We ran harmonic transition-state theory on rev-vdW-DF2 on the bond-breaking step that turns adsorbed CH3CN into adsorbed CH2CN plus hydrogen adatom on Ni/Si-terminated NiSi(111) (remark: this method missed its lab check on barriers) and found that its log10(kf/s⁻¹) at 200 °C is 2.6, its log10(kf/s⁻¹) at 300 °C is 4.4, its log10(kf/s⁻¹) at 400 °C is 5.7, its log₁₀(k_−1/s⁻¹), reverse step, per site with θ = 1 for each reacting adsorbate, T = 300 °C is 2.9 and its log10 of the fraction of gas-phase collisions with the surface that lead to reaction at 300 °C is 0.0.
We ran r2SCAN on HSE06 geometries on a vacancy of C in 4H-SiC [P63mc] (4H polytype, charge -1, spin 1/2, on the quasi-cubic site of C, about Cs symmetry, nucleus: C with 4 Si at 1.88 to 1.89 Å, 4.79 Å from the atom with the most spin, mean of 2 alike) and found that its Voronoi spin population of the atom is 0.013 electrons.
We ran HSE06 on r2SCAN geometries on an O atom (neighbours Ga at 1.85 Å (which has 3 O), Ga at 1.97 Å (6 O), Zn at 2.02 Å (4 O), Zn at 2.12 Å (4 O); 3.33 Å from the defect) at an O vacancy holding one H (charge 0; as H on metal; the missing O was bonded to 2 Ga and 1 Zn; nearest metals Zn at 1.9 Å, Ga at 2.0 Å, Ga at 2.0 Å, Zn at 2.5 Å and Ga at 3.3 Å) in amorphous oxide of Ga and Zn in the atomic ratio 1:2 (remark: not checked against measurements; a learned potential made the glass; it may ionize in a larger cell; this form is never the stable one in HSE06) and found that its oxygen-17 isotropic hyperfine coupling (HFC) is -45.6 MHz, its smallest-magnitude principal value of the ¹⁷O hyperfine tensor is -36.0 MHz, its principal value of A(¹⁷O) with the second-largest magnitude is -36.2 MHz and its ¹⁷O hyperfine principal value (largest in magnitude) is -64.6 MHz.
When the gas-phase dissociation C6F14⁺ → CF3CF2CF2CF2CF2CF2 + F⁺ (parent molecule: perfluorohexane) is calculated with ωB97M-V//ωB97X-D3(BJ) (remark: not checked against measurements), the dissociation energy (T = 0 K) is 11.05 eV.
We ran PBEsol on r2SCAN geometries on La on Ag's site at the top of the slip by 1/6[11-2] on (111) in Ag [Fm-3m] (remark: not checked against measurements) and found that its E_seg at the site nearest the fault plane, negative for binding is -0.173 eV.
When the reaction MoO(acac)2(OH)* → MoO2(acac)2* + H* on Mo(110) (acac: acetylacetonate) is calculated with harmonic transition-state theory on r2SCAN+rVV10//rev-vdW-DF2 (remark: the same calculation in rev-vdW-DF2 missed its lab check on barriers; the program warned about an electronic state), the log10(kf/s⁻¹) at 200 °C is 0.7, the log10(kf/s⁻¹) at 300 °C is 3.0 and the log10(kf/s⁻¹) at 400 °C is 4.5.
We ran r²SCAN on an O atom (bonded to 2 In and 2 Zn; 3.92 Å from the defect) at interstitial H (charge +1; as a hydroxyl; nearest metals Zn at 2.4 Å, In at 2.5 Å, Ga at 2.5 Å, Ga at 2.5 Å and Zn at 2.6 Å) in amorphous oxide with a metal composition of In:Ga:Zn = 2:1:2 (remark: such values missed their lab check; a learned potential made the glass) and found that its ¹⁷O QCC (C_Q) is -1.59 MHz and its η (EFG) is 0.83.
We ran HISS on W on Ga's site with added H near the interface of amorphous Al2O3 on amorphous InGa3Zn2O8 (6.3 Å into the amorphous InGa3Zn2O8 from interface 1) (remark: one site in one model; includes a wider rearrangement of the stack; an unsure charge correction; not checked against measurements) and found that its reaction energy of passivation with H2 as the atomic reservoir, EF at midgap of amorphous InGa3Zn2O8 (negative if exothermic) is -3.17 eV.
We ran GGA-PBEsol on wurtzite GaN with 4.17% of the anions replaced by P (relaxed lattice, Ga48P2N46 simulation cell) (remark: the same calculation in r2SCAN+rVV10 missed its lab check) and found that its εxx^∞ (x ⊥ c) is 6.13 and its ε∞,∥ is 6.40.
We ran r²SCAN on an Ir-for-Si substitution in alpha-quartz SiO2 [P3_221] (net spin moment: 0 μB for charge +1, 1 μB for charge 0, metastable defect configuration for charge 0) (remark: such values missed their lab check) and found that its emission bandwidth at 0 K for electron capture by a center of charge +1 is 0.57 eV and its luminescence band width at 0 K for capture of a hole by the defect with charge 0 is 0.55 eV.
When F⁻-induced Si–N bond scission in Si(NH2)2F-NHSiH3 (a cluster representing silicon nitride) in water (no further explicit waters, etchant at 1 mol/L, associative path) is calculated with PBE0-D3(BJ)/SMD//B3LYP-D4 (remark: this method missed its lab check; with so few waters the separated reactants lie too high, so the etchant seems too reactive), the Gibbs free energy of the reactant complex relative to the separated reactants at 25 °C is -5.1 kJ mol⁻¹, the first transition-state free energy referenced to the reactants at infinite separation (silicon–fluorine bond formation, 25 °C) is 17.9 kJ mol⁻¹, the ΔG of the adduct intermediate with respect to the separate reactants at 25 °C is -49.9 kJ mol⁻¹, the G(TS2) − G(separated reactants) for the Si–N bond-breaking step at 25 °C is 71.6 kJ mol⁻¹ and the G_rel of the product complex (25 °C, reference: infinitely separated reactants) is 42.6 kJ mol⁻¹.
When MoO2F2 + H2 → MoH(O)(OH)F2 (addition, gas phase) is calculated with transition-state theory with Eckart tunneling on PW6B95-D3(BJ)//ωB97X-D3(BJ) (remark: not checked against measurements; may be far slower at low pressure), the log10 of the bimolecular rate constant in cm³/(molecule·s) at 100 °C (high-pressure limit) is -33.6, the log10 of the bimolecular rate constant in cm³/(molecule·s) at 200 °C (high-pressure limit) is -29.2, the log10 of the bimolecular rate constant in cm³/(molecule·s) at 300 °C (high-pressure limit) is -26.3 and the log10 of the bimolecular rate constant in cm³/(molecule·s) at 400 °C (high-pressure limit) is -24.1.
We ran harmonic transition-state theory on optB88-vdW//rev-vdW-DF2 on SiH2N(C(CH3)(NCH3))(CH3)* + H* formation from SiH3N(C(CH3)(NCH3))(CH3)* on a (111)-oriented Cu surface (remark: the same calculation in rev-vdW-DF2 missed its lab check on barriers; it probably has a faster way to split) and found that its log10(kf/s⁻¹) at 200 °C is 12.9, its log10(kf/s⁻¹) at 300 °C is 13.0, its log10(kf/s⁻¹) at 400 °C is 13.0, its log₁₀(k_−1/s⁻¹), reverse step, per site with θ = 1 for each reacting adsorbate, T = 300 °C is 6.4 and its log10 of the fraction of gas-phase collisions with the surface that lead to reaction at 300 °C is -0.1.
We ran ωB97X-D3(BJ) on the transition state of the gas-phase reaction Ti(N(CH3)2)4 + cyclo[CH2SiH2CH2SiH2] → Ti(CH2SiH2CH2SiH2N(CH3)2)(N(CH3)2)3 (singlet path; second reactant: a molecular model of a carbosilane ring of two Si; surface modeled: a low-k organosilicate) (remark: another of the model's groups binds in the highest saddle, which may lie too low) and found that its length of the developing silicon–nitrogen bond is 1.89 Å and its BO_Mayer(Si–N) of the forming bond is 0.71.
When the aqueous conversion of [WO2(HPO4)(OH)2(H2O)]²⁻ (distorted octahedral, singlet, ligand bound by 1 phosphoryl O, protonated at phosphoryl O) to [WO2(PO4)(OH)(H2O)]²⁻ (octahedral, singlet, ligand bound by 2 phosphoryl O) (balanced by liquid water; ligand, in any protonation state: phosphate) is calculated with r2SCAN-D4/SMD//B3LYP-D4 with no outer waters (remark: not checked against measurements), the standard free energy change ΔG° at 25 °C is -1.0 kJ mol⁻¹.
We ran ωB97X-D3(BJ) on gaseous VMe4⁻ (triplet, anion of: tetramethylvanadium) and found that its Hirshfeld partial charge on vanadium is 0.31 e, its stockholder (Hirshfeld) charge on each methyl ligand is -0.33 e, its Hirshfeld spin population ρ_spin(V) is 1.91 and its spin population (Hirshfeld) of each Me ligand is 0.03.
We ran transition-state theory on rev-vdW-DF2//r2SCAN+rVV10 on tricarbonyl(cycloheptatriene)molybdenum adsorbed on a full inhibitor layer of (dimethylamino)trimethylsilane (bound by SiMe3(NMe2) + H* → SiC3H9* + C2H7N; 2.7 per nm²) on non-crystalline Al2O3 with 7.2 surface OH groups per square nanometer (slab cell with a surface area of 1.11 nm²) (remark: not checked against measurements; one patch of a glass that a learned potential made; the slab has a lower form; with estimated vibrations) and found that its Arrhenius activation energy for molecular desorption (250 °C) is 0.60 eV, its common logarithm of k_des in s⁻¹ for the molecularly adsorbed species leaving intact at 150 °C is 10.8, its common logarithm of k_des in s⁻¹ for the molecularly adsorbed species leaving intact at 250 °C is 12.2 and its common logarithm of k_des in s⁻¹ for the molecularly adsorbed species leaving intact at 350 °C is 13.1.
When an O atom (bonded to 1 In, 1 Ga and 1 Zn; to 1 In, 1 Ga and 2 Zn without the defect; 2.87 Å from the defect) at an O vacancy holding two H (charge +2; as one H on metal and a hydroxyl; the missing O was bonded to 1 In and 3 Zn; nearest metals Zn at 1.9 Å, Zn at 2.0 Å, Zn at 2.4 Å, In at 2.6 Å and Ga at 3.1 Å) in amorphous In-Ga-Zn oxide (In:Ga:Zn = 1:1:4) is calculated with r²SCAN (remark: not checked against measurements; a learned potential made the glass; without the cell's charged background, about 0.2 eV higher per unit of positive charge; with the core hole its sign may differ), the initial-state contribution to the O 1s binding energy shift from the average over O atoms in the defect-free film is -0.13 eV and the initial-state ΔBE(O 1s) vs. the same atom without the defect is -0.36 eV.
We ran r2SCAN+rVV10 on a surface N atom (bonded to 2 H and Si, and to Hf of the adsorbate; donating an H bond to N; 0.1 Å above the adsorbate-free surface's top heavy atom; one of 2 alike) beside the adsorbed product of the step N-H* + N-Hf(NH2)3* → (N)2Hf(NH2)2* + NH3 (earlier: HfCl4 binds at N-H and loses Cl as HCl, then NH3 replaces the grafted group's Cl with NH2, releasing HCl (three times)) on (0001)-oriented β-Si3N4 with surface concentrations of 6.0 × 10¹⁴ NH2/cm² and 6.0 × 10¹⁴ NH/cm² (areal coverage of 0.67 per square nanometer) (remark: the product may have lower forms) and found that its min. N-H bond distance is 1.01 Å, its N-H bond length (max) is 1.02 Å, its interatomic distance between bonded N and Si atoms is 1.75 Å, its N–Hf bond length to the adsorbate is 2.60 Å and its H···N distance of the donated hydrogen bond is 2.30 Å.
We ran B3LYP-D4/C-PCM with no outer waters on the aqueous [VO2F2]⁻ ion (tetrahedral coordination, spin singlet) and found that its length of the V–F bond is 1.796 Å and its length of the terminal V–oxo bond is 1.615 Å.
We ran r²SCAN on O_i near the a-HfO2/a-SiO2 interface (0.7 Å from interface 2 in the amorphous SiO2 layer, with 1 Hf and 1 Si nearest neighbors at charge 0 versus 2 Hf and 1 Si at charge -2) (remark: one site in one model; the defect moves or rebonds away from this site; its depth differs with its charge; the same calculation in HSE06 missed its lab check) and found that its U_eff = E(q+1) + E(q−1) − 2E(q) at q = -1 is -0.24 eV.
When a missing oxygen atom near the interface of o-Hf0.5Zr0.5O2(100) on a-SiO2 (within a-SiO2, 5.8 Å beyond interface 2, first shell of 2 Si) is calculated with HSE (remark: one site in one model; this method missed its lab check), the ε(+2/0) − E_VBM (orthorhombic Hf0.5Zr0.5O2) is 1.05 eV, the transition level below conduction band of orthorhombic Hf0.5Zr0.5O2 (+2/0) is 4.51 eV, the ε(+2/0) − E_VBM, a-SiO2 is 1.64 eV and the separation between the amorphous SiO2 conduction-band edge and the +2/0 trap level, EC − Et is 5.83 eV.
We ran HSE on a Ge-for-Zn substitution in ZnTe [F-43m] and found that its r_min(Ge–Zn), charge state q = -2 is 2.42 Å and its displacement of Ge from the lattice site in charge state -2 is 0.92 Å.
We ran rev-vdW-DF2 on SiHMe3 adsorbed on bare Co(0001) (coverage 1.19 × 10¹⁴ cm⁻², molecular state) (remark: the same calculation in r2SCAN+rVV10 missed its lab check; at best metastable, as a reacted form is lower in r2SCAN+rVV10) and found that its adsorption energy E_ads (negative = exothermic) is -0.38 eV.
When the product complex of the gas-phase ligand exchange Ga(C2H5)3 + SiH2Cl2 → Ga(C2H5)2Cl + SiH2ClCH2CH3 (singlet) is calculated with PW6B95-D3(BJ)//ωB97X-D3(BJ) (remark: not checked against measurements), the relative enthalpy ΔH at 298 K (isolated reactants taken as zero) is -112.3 kJ mol⁻¹.
When Sn at the Cu/β-Si3N4 coincidence phase boundary, (111) plane of Cu against (0001) plane of β-Si3N4 (substitution at the most open Cu site, coverage one solute per 0.50 nm², 9 and 1 surface cells matched, relative rotation 0°, Si3N4 strained -0.3% and -0.3%) is calculated with r²SCAN (remark: not checked against measurements; an idealized interface, with no sites tried inside the Si3N4), the segregation energy ΔE_seg from a bulk Cu substitutional site (negative if bound) is -0.43 eV.
We ran rev-vdW-DF2 on adsorbed CH3CHCHN(CH2)CH2 on Si-terminated NiSi2(111) and found that its net charge of the adsorbed species by Bader analysis is -1.17 e, its work function change upon adsorption at one adsorbate per 1.15 nm² is -0.99 eV and its maximum harmonic vibrational wavenumber of the adsorbate is 3032 cm^-1.
When the reaction B-O + HF → B-F + H-O of one molecule with one B-O bond in borophosphosilicate glass (Si28B6P4O75, B:P:Si = 3:2:14) (at one 1.37 Å bond picked for a low transition state, with the attacked B bonded to 3 O, and the leaving O to 1 B and 1 Si at an angle of 127° to the bond, in the product) is calculated with r2SCAN+rVV10 (remark: the glass is a bond-switching model), the Bader charge on the attacked B atom is 2.45 e, the Bader charge on the leaving O atom is -1.47 e, the Bader effective charge of the F atom originating from the molecule is -0.85 e and the Bader charge on the transferred H atom is 0.67 e.
When the product complex for the gas-phase abstraction reaction PtCl2(CO)2 + H → PtCl(CO)2 + HCl (spin-1/2 state) is calculated with PBE0-D3(BJ)//ωB97X-D3(BJ) (remark: not checked against measurements; strong spin-orbit coupling is left out), the relative enthalpy ΔH at 298 K (isolated reactants taken as zero) is -118.1 kJ mol⁻¹.
When a missing O atom in ZnGaInO4 [P2/m] (ordered cation arrangement, at the O site with 3 In and 1 Zn nearest neighbours, mean distance 2.12 Å, net magnetization 0 μB in charge state +2 and 1 μB in charge state +1, metastable structure in charge state +2) is calculated with r²SCAN (remark: one charge is never the lowest (negative U); such barriers missed their lab check, and real ones can be far lower), the Eb,p (classical, CC diagram, q = +1 before capture) is 0.20 eV.
When the gas-phase dissociative electron attachment e⁻ + Hf(OtBu)4 → Hf(OtBu)3⁻ + OtBu is calculated with B2GP-PLYP-D3(BJ)//ωB97X-D3(BJ) (remark: not checked against measurements), the thermochemical threshold at 0 K is 4.99 eV.
We ran transition-state theory on r2SCAN+rVV10 on tetrakis(dimethylamido)hafnium adsorbed on a full inhibitor layer of trimethoxy(propyl)silane (bound by Si(nPr)(OMe)3 → SiC5H13O2* + CH3O*; 1.7 per nm²), less one molecule per cell, on clean (100)-oriented TiN surface (in-plane cell area 1.78 nm², pressure of the gas 10 Pa) (remark: not checked against measurements; its electronic state is in doubt; with estimated vibrations) and found that its log10 of the fractional coverage of physisorbed or chemisorbed intact molecules in equilibrium with the gas at 250 °C, not counting reactions is -5.5.